Computed values

2H-AlP(10-10), 6.7-Å-thick slab | PBE | CBM depth below vacuum: 4.0 eV